Computed values

PBE0-D3(BJ) predicts that the gas-phase reaction SiI3OC(CH3)(CHC(CH3)(O)) → SiIOC(CH3)(CHC(CH3)(O)) + I2 (remark: not checked against measurements) has a reaction enthalpy at 298 K of 193.6 kJ/mol and a reaction entropy at 298 K and 1 bar of 159 J/(mol K).